| compound | symmetry | case | theory | remark | result |
|---|---|---|---|---|---|
| AuNiSn2 | P-31m | - | DFT (LDA) | doubtful | electronic DOS in a window of about ±0.4 eV centered on the Fermi energy 0.448 states/eV per atom |
| TaSi5Ge6 | P-4m2, #115 | at 4 GPa | r2SCAN+rVV10 | - | electronic DOS in a window of about ±0.4 eV centered on the Fermi energy 0.283 states/eV per atom |
| Pb3Ge13 | P3m1, #156 | - | DFT-PBEsol | - | electronic DOS in a window of about ±0.4 eV centered on the Fermi energy 0.184 states/eV per atom |
| MgGeFe4O8 | F-43m, #216 | no spin | WC | - | electronic DOS in a window of about ±0.4 eV centered on the Fermi energy 1.133 states/eV per atom |
| HfWTi2O8 | Pmm2, #25 | -0.75% biaxial strain in the (001) plane | DFT-r2SCAN | - | electronic DOS in a window of about ±0.4 eV centered on the Fermi energy 0.132 states/eV per atom |
| ZrTi7Si8 | Pmmm, #47 | - | LAK | - | electronic DOS in a window of about ±0.4 eV centered on the Fermi energy 0.511 states/eV per atom |
| FeNbS4 | - | atomically thin sheet | DFT (LDA) | not the ground state | electronic DOS in a window of about ±0.4 eV centered on the Fermi energy 0.654 states/eV per atom; largest single-site spin moment (m_max) 0.768 Bohr magnetons |
| CrNbN2 | P4/mmm | no spin | AM05 | - | electronic DOS in a window of about ±0.4 eV centered on the Fermi energy 0.988 states/eV per atom |
| Ag3CdNiSe4 | P-43m, #215 | spins alternating (110) planes | RPBE | - | electronic DOS in a window of about ±0.4 eV centered on the Fermi energy 0.779 states/eV per atom; largest single-site spin moment (m_max) 0.927 Bohr magnetons |
| ZrTi3Se8 | P-4m2, #115 | - | rev-vdW-DF2 | - | electronic DOS in a window of about ±0.4 eV centered on the Fermi energy 0.430 states/eV per atom |
| Co3Pd2 | I4/mmm, #139 | spins ferromagnetic | DFT-PBE | - | electronic DOS in a window of about ±0.4 eV centered on the Fermi energy 1.050 states/eV per atom; electron spin polarization in an energy window around EF -66.43 %; largest single-site spin moment (m_max) 1.919 Bohr magnetons |
| K3W4O12 | Im-3m | -2% uniaxial strain along [001] | DFT-r2SCAN | - | electronic DOS in a window of about ±0.4 eV centered on the Fermi energy 0.171 states/eV per atom |
| RuCo4Si10 | Immm, #71 | +1.5% biaxial strain in the (001) plane, other dimensions held | DFT-PBE | - | electronic DOS in a window of about ±0.4 eV centered on the Fermi energy 0.446 states/eV per atom; strain energy 7.062 meV atom⁻¹; direction-averaged in-plane stress σip (positive for tension) 5.369 GPa |
| V2TaNbO8 | Imm2, #44 | - | DFT-PBE | - | electronic DOS in a window of about ±0.4 eV centered on the Fermi energy 0.375 states/eV per atom; electron spin polarization in an energy window around EF 93.33 %; largest single-site spin moment (m_max) 1.741 Bohr magnetons |
| cubic MgTi2O4 | - | at 2.5 GPa | RPBE | - | electronic DOS in a window of about ±0.4 eV centered on the Fermi energy 0.584 states/eV per atom |
| ZrNb5N6 | R32, #155 | +3% biaxial strain in the (10-10) plane | DFT-PBEsol | doubtful: the average over energy may be far from the value at the Fermi level itself, and can even change the other way | electronic DOS in a window of about ±0.4 eV centered on the Fermi energy 0.288 states/eV per atom |
| lithium niobite | P3m1, #156 | at 6 GPa | PBE+D3(BJ) | - | electronic DOS in a window of about ±0.4 eV centered on the Fermi energy 0.269 states/eV per atom |
| HgBa2Ca2Pd3O8 | P4/mmm | - | DFT-PBEsol | - | electronic DOS in a window of about ±0.4 eV centered on the Fermi energy 0.242 states/eV per atom |
| ZrNi4As2 | P42/mnm, #136 | - | DFT-PBEsol | - | electronic DOS in a window of about ±0.4 eV centered on the Fermi energy 0.721 states/eV per atom |
| W3VS8 | Pmm2 | +1.6% uniaxial strain along [100] | PBE+D3(BJ) | - | electronic DOS in a window of about ±0.4 eV centered on the Fermi energy 0.235 states/eV per atom; strain energy 2.870 meV atom⁻¹; σ_uniaxial (tensile > 0) 3.410 GPa |
| Sr2Cu3InO7 | Pmmm, #47 | +2% uniaxial strain along [001], other dimensions held | DFT-PBEsol | - | electronic DOS in a window of about ±0.4 eV centered on the Fermi energy 0.288 states/eV per atom |
| W3MoGeSi7 | Amm2 | +3% biaxial strain in the (010) plane, other dimensions held | DFT-PBE | - | electronic DOS in a window of about ±0.4 eV centered on the Fermi energy 0.200 states/eV per atom; strain energy 37.92 meV atom⁻¹; direction-averaged in-plane stress σip (positive for tension) 13.54 GPa |
| RuFe2Pd | P4/mmm, #123 | -0.8% uniaxial strain along [100] | DFT-PBEsol | doubtful | electronic DOS in a window of about ±0.4 eV centered on the Fermi energy 1.264 states/eV per atom; largest single-site spin moment (m_max) 2.822 Bohr magnetons; strain energy 0.232 meV atom⁻¹; σ_uniaxial (tensile > 0) -0.626 GPa |
| ScNb3Al12 | P4mm, #99 | on the lattice of ScHf3Al12 | DFT-r2SCAN | - | electronic DOS in a window of about ±0.4 eV centered on the Fermi energy 0.322 states/eV per atom |